Calculations on ScGeTe [P4/nmm, tetragonal] with HSE06 hybrid DFT yield a computed bandgap energy of 0.00 eV. Calculations on a Hg_{Li} center in CrLiRbO₄ [P6₃, hexagonal] (1 in 6) with DD-r2SCANH yield a computed maximum bandgap in the neighbourhood of the Fermi energy of 2.943 eV, a computed ε(lowest unoccupied) − ε(highest occupied) of 2.919 eV, a total spin magnetic moment of the cell of 1 Bohr magnetons and a highest spin moment of any atom of 0.207 Bohr magnetons.